{"compound": "reaction AlCpI2* → AlI2* + (Cp)* on Al-terminated NiAl(100)", "method": "r²SCAN+rVV10//rev-vdW-DF2", "remark": "this method puts whole depositions too far uphill; an adsorbate's ring lies on the surface, and has nearly left its metal; an adsorbate has partly split", "reaction energy (each species adsorbed separately) [eV]": -0.60}
{"compound": "conversion of the ring species cyclo[CH(O)CHCHCHCH]* to cyclo[CCHCH(O)CHCH]* with release of H* onto Ir(100)", "method": "rev-vdW-DF2", "remark": "not checked against measurements", "reaction energy (each species adsorbed separately) [eV]": 0.30}
{"compound": "HI* → H* + I* on CO-precovered Ru(0001) (9.8 CO/nm²)", "system": "in-plane cell area 1.02 nm²", "method": "rev-vdW-DF2", "remark": "not checked against measurements", "reaction energy (each species adsorbed separately) [eV]": -1.69}
{"compound": "RhCl(CO)2 + B → Rh(CO)2 + BCl reaction with all species adsorbed on Rh(100)", "method": "r²SCAN+rVV10//rev-vdW-DF2", "remark": "this method puts whole depositions too far uphill", "reaction energy (each species adsorbed separately) [eV]": 0.39}
{"compound": "SiCl3CH3* dissociation to SiCl2CH3* + Cl* on the CoSi2(110) surface exposing both Co and Si", "method": "r²SCAN+rVV10//rev-vdW-DF2", "remark": "not checked against measurements", "reaction energy (each species adsorbed separately) [eV]": -0.93}
{"compound": "reaction Al(N(CH3)2)2(Me-amd)* → Al(N(CH3)2)(Me-amd)* + N(CH3)2* on Al-terminated Ni2Al3(10-11)", "system": "Me-amd: N,N'-dimethylacetamidinate", "method": "optB88-vdW//rev-vdW-DF2", "remark": "this method puts whole depositions too far uphill", "reaction energy (each species adsorbed separately) [eV]": -0.34}
{"compound": "F-terminated m-ZrO2(-111) (18.0 F nm⁻²)", "system": "ligand transfer F* + TiCl4 → Cl* + TiFCl3, which hands Cl to a top Zr atom (originally bonded to 5 F and 3 O; already with 2 Cl in place of as many F), surface area of 1.33 nm² per cell", "method": "HSE06-D3(BJ)//r²SCAN+rVV10", "remark": "not checked against measurements; other bonds change too; the ligand ends on another atom; the starting surface has a lower form; the surface is metastable, as it has a lower form", "reaction energy (from the separated reactants to the separated products) [eV]": 0.15}
{"compound": "reaction Al(C2H5)3I* → Al(C2H5)2I* + C2H5* on Al/Cu-terminated θ-CuAl2(101)", "method": "optB88-vdW//rev-vdW-DF2", "remark": "this method puts whole depositions too far uphill; a bond is so stretched that an adsorbate may be little more than its pieces", "reaction energy (each species adsorbed separately) [eV]": -0.74}
{"compound": "reaction Al(C2H5)I2* → AlI2* + C2H5* on Al/Cu-terminated η2-CuAl(001) (axes b < c < a)", "method": "RPBE//rev-vdW-DF2", "remark": "this method puts whole depositions too far uphill", "reaction energy (each species adsorbed separately) [eV]": 0.22}
{"compound": "the reaction CHCCHCC* → CCCHCC* + H* on Al/Ru-terminated RuAl(110)", "method": "optB88-vdW//rev-vdW-DF2", "remark": "not checked against measurements", "reaction energy (each species adsorbed separately) [eV]": 0.29}
{"compound": "the reaction SiClN(CH3)2* → N(CH3)2* + SiCl* on Si-terminated HfSi(210) (axes b < c < a)", "method": "rev-vdW-DF2", "remark": "not checked against measurements", "reaction energy (each species adsorbed separately) [eV]": 0.46}
{"compound": "a-TiO2", "system": "reaction Ti-O + CH3OH → Ti-OCH3 + H-O of one molecule with one Ti-O bond, attack at the Ti of one TiO6 unit, 1.96 Å bond taken as typical, leaving O shared by 3 Ti at 99° and 102° to this bond", "method": "r²SCAN+rVV10", "remark": "this method missed its lab check on reaction energies; a learned potential made the glass; other bonds change too; the search is unsure in glasses with a metal; the attacked bond doesn't fully break", "reaction energy (from the free gas and the empty glass, negative if favourable) [eV]": 2.48}
{"compound": "Ni(PF3)3_ad → Ni(PF3)2_ad + PF3_ad on NiSi(010) (Ni/Si-term., b < a < c)", "method": "r²SCAN+rVV10//rev-vdW-DF2", "remark": "this method puts whole depositions too far uphill; the surface itself rearranges", "reaction energy (each species adsorbed separately) [eV]": -0.65}
{"compound": "Al(C2H5)F* splitting into AlF* and C2H5* on the (110) facet of D0₂₃-ZrAl3, Al-terminated", "method": "r²SCAN+rVV10//rev-vdW-DF2", "remark": "this method puts whole depositions too far uphill", "reaction energy (each species adsorbed separately) [eV]": 0.55}
{"compound": "a-ZnSnO3", "system": "reaction Zn-O + H2 → Zn-H + H-O of one molecule with one Zn-O bond, at one 2.07 Å bond between the attacked Zn (bonded to 4 O) and the leaving O (bonded to 3 Zn and 1 Sn, at 97°, 111° and 125° to the bond), selected for its low transition state", "method": "r²SCAN on r²SCAN+rVV10 geometries", "remark": "the same calculation in r2SCAN+rVV10 missed its lab check on reaction energies; a learned potential made the glass; the search is unsure in glasses with a metal; reducing the cations instead may be far more favourable; includes a lasting rearrangement of the glass", "reaction energy (from the free gas and the empty glass, negative if favourable) [eV]": 0.68}
{"compound": "SiHF2* → SiHF* + F* elementary reaction on Si-terminated ZrSi2 ((021) facet, axes c < a < b)", "method": "optB88-vdW//rev-vdW-DF2", "remark": "not checked against measurements", "reaction energy (each species adsorbed separately) [eV]": 0.04}
{"compound": "SiN(CH3)2* decomposition to N(CH3)2* + Si* on the mixed Si–Ti termination of Ti5Si3(0001)", "method": "RPBE//rev-vdW-DF2", "remark": "not checked against measurements; the program warned about an electronic state", "reaction energy (each species adsorbed separately) [eV]": 0.00}
{"compound": "a-SiO2 with free OH at 1.4 per nm²", "system": "ligand transfer O* + Hhfac → O-H* + hfac*, which hands hfac to a top Si atom (originally bonded to 4 O), surface area of 1.45 nm² per cell", "method": "r²SCAN+rVV10", "remark": "not checked against measurements; another Si also takes a fifth neighbour, which the equation doesn't show; one patch of a glass that a learned potential made; the site is in a strained three-membered ring; the surface is metastable, as it has a lower form", "reaction energy (from the separated reactants to the product, in the surface's lowest form found) [eV]": -1.59}
{"compound": "cleavage of SiH2I2* into SiHI2* and H* on the (100) face of Co/Si-terminated CoSi predosed with 3.2 Me-amd per square nanometre", "system": "1.56 nm² cell, Me-amd: N,N'-dimethylacetamidinate", "method": "r²SCAN+rVV10//rev-vdW-DF2", "remark": "not checked against measurements; it may split as it lands; the layer rearranges into a lower form than its reference; the layer has a lower arrangement that the search missed; the slab's lower magnetic state isn't used", "reaction energy (each species adsorbed separately) [eV]": -1.10}
{"compound": "a-Ga2O3", "system": "reaction Ga-O + H2S → Ga-SH + H-O of one molecule with one Ga-O bond, 3 typical bonds, averaged", "method": "r²SCAN on r²SCAN+rVV10 geometries", "remark": "the same calculation in r2SCAN+rVV10 missed its lab check on reaction energies; a learned potential made the glass; the search is unsure in glasses with a metal; many such bonds gave no path; at some sites the attacked bond doesn't fully break; at some sites it includes a lasting rearrangement of the glass", "reaction energy (from the free gas and the empty glass, negative if favourable) [eV]": 1.75}
{"compound": "Si(100)-(2×1):I with one I on each dimer atom", "system": "etch step (*Si)2(*SiI)SiI → the surface without it + SiI2(g) (SiI2 leaving, with its neighbour's I), surface area of 1.18 nm² per cell", "method": "RPBE//r²SCAN+rVV10", "remark": "r2SCAN+rVV10 missed its lab check on desorption; a ligand bridges two atoms, which the equation doesn't show; for the first to leave a perfect terrace; includes the strain of a crowded layer", "reaction energy (to the separated products) [eV]": 2.87}
{"compound": "formation of ScBr* and Br* from adsorbed ScBr2 on (010)-oriented ScSi with Sc/Si surface termination (Miller indices for c < a < b)", "method": "r²SCAN+rVV10//rev-vdW-DF2", "remark": "this method puts whole depositions too far uphill", "reaction energy (each species adsorbed separately) [eV]": 0.77}
{"compound": "reaction MoI4* + SiCl3* → MoI3* + SiCl3I* on Mo/Si-terminated tetragonal MoSi2(110)", "method": "RPBE//rev-vdW-DF2", "remark": "this method puts whole depositions too far uphill", "reaction energy (each species adsorbed separately) [eV]": 0.65}
{"compound": "C2* → 2 C* on the Al/Co-terminated CoAl(110) surface", "method": "optB88-vdW//rev-vdW-DF2", "remark": "not checked against measurements; the program warned about an electronic state", "reaction energy (each species adsorbed separately) [eV]": -0.38}
{"compound": "surface reaction HCOOH* → CHOH* + O* over Mo(110) in the presence of 2.3 adsorbed acac groups per nm²", "system": "1.75 nm² cell, acac: acetylacetonate", "method": "rev-vdW-DF2", "remark": "not checked against measurements; the layer has a lower arrangement that the search missed", "reaction energy (each species adsorbed separately) [eV]": -1.51}